Computed values

Q: What does r2SCAN+rVV10 give for thallium indium molybdenum oxide (Tl3InMo2O8) (space group C2)?
A: The E_f is -1.7 eV/atom.

Q: What does r2SCAN+rVV10, from the optical spectrum give for calcium mercury nitride (Ca2HgN) (space group Cmcm)?
A: The plasma frequency ω_p of the free electrons is 3.42 eV.

Task: estimate the Boltzmann equation in r2SCAN+rVV10 result for titanium tungsten sulfide (Ti2WS8) (space group Pm) (temperature: 300).
Answer: r2SCAN BTE lattice thermal conductivity at room temperature, averaged over x, y and z 11.54 W/(m K), lowest directional κ_L at room temperature (r2SCAN, phonon BTE) 0.64 W/(m K), lattice thermal conductivity anisotropy ratio κ_max/κ_min at room temperature (BTE, r2SCAN) 30.47, average phonon broadening relative to mode frequency at room temperature from the BTE with the r2SCAN functional 2.4 % and relative coherence contribution to the lattice thermal conductivity at room temperature (BTE, r2SCAN) 3 %

Task: estimate the r2SCAN+rVV10 result for sodium hexachloroplumbate(IV) (Na2PbCl6) (space group P-31m).
Answer: volume 25 Å^3/atom

Task: estimate the isotropic Eliashberg theory in PBEsol result for lutetium gallium iodide (LuGaI) (space group P-3m1).
Answer: T_c (isotropic Migdal–Eliashberg) 0.0 K

Q: What does DFT (r2SCAN) give for iron germanide (Fe3Ge) (space group Pm-3m)?
A: The density is 8.11 g/cm^3, the E_hull (compound itself excluded from the hull) is -17 meV atom⁻¹, the cohesive energy is 4.54 eV/atom and the density of states at the Fermi level is 0.35 per eV per atom.

Q: What does r2SCAN+rVV10 give for Na2LiBP2 (space group P21/c)?
A: The mean refractive index change per unit pressure is 24.90 10⁻³ per GPa, the maximum stress-optic coefficient is 53.07 per TPa, the maximum M_2 (longitudinal acoustic mode) is 42.54 10⁻¹⁵ s³/kg and the maximum Brillouin figure of merit n⁷p²/(ρv) is 2789 10⁻⁹ m² s/kg.

Task: estimate the Boltzmann equation in PET-MAD, on a structure that the potential relaxed and DFT didn't result for bismuth orthophosphate (BiPO4) (space group P3221) (temperature: 300).
Answer: Tr(κ_L)/3 at room temperature (BTE, ML interatomic potential) 1.09 W/(m K), lattice thermal conductivity (LTC) along the highest-LTC direction, MLFF-based BTE, 300 K 1.60 W/(m K), lowest principal lattice thermal conductivity (LTC) at room temperature from a phonon BTE calculation with a machine learning potential (MLP) 0.83 W/(m K), κ_ph anisotropy ratio (max/min, 300 K, MLFF + BTE) 1.94, orientation-averaged phonon thermal conductivity at room temperature excluding phonon-isotope scattering (BTE with MLIP force constants) 1.09 W/(m K) and average fractional linewidth Γ/ω at room temperature from the phonon BTE with an ML potential 6.1 %

Q: What does hybrid DFT (HSE06) give for K2SnO3 (space group Pnma)?
A: The calculated minimum direct band gap is 3.93 eV and the calculated E_gap with SO coupling is 3.94 eV.

Q: What does DFT (r2SCAN) give for CsTa(BO3)2 (space group R-3m)?
A: The density is 5.01 g/cm^3, the E_hull (compound itself excluded from the hull) is 19 meV atom⁻¹ and the cohesive energy is 6.58 eV/atom.

Task: estimate the DFT (r2SCAN) result for ordered CuBr0.5Cl0.5 (space group R-3m).
Answer: net magnetization 0.0 Bohr magnetons per atom

Task: estimate the DFT (r2SCAN) result for Mg2AsI (space group P63mc).
Answer: density 3.85 g/cm^3, E_hull (compound itself excluded from the hull) 24 meV atom⁻¹ and cohesive energy 2.82 eV/atom